Calculated properties

According to r2SCAN+rVV10, indium-doped HfO2 in the polar Pca2_1 phase, In on 6.25% of cation sites with compensating V_O on 1.56% of O sites ((111) film at 0% biaxial strain, one quasi-random Hf30In2O63 cell) has a mean net Bader charge of In of 2.01 e, a mean net Bader charge of Hf of 2.73 e and a mean net Bader charge of O of -1.36 e. At the r2SCAN+rVV10 level, indium-doped HfO2 in the polar Pca2_1 phase, In on 6.25% of cation sites with compensating V_O on 1.56% of O sites (stress-free, one quasi-random Hf30In2O63 cell) shows a mean net Bader charge of In of 2.01 e, a mean net Bader charge of Hf of 2.73 e and a mean net Bader charge of O of -1.36 e.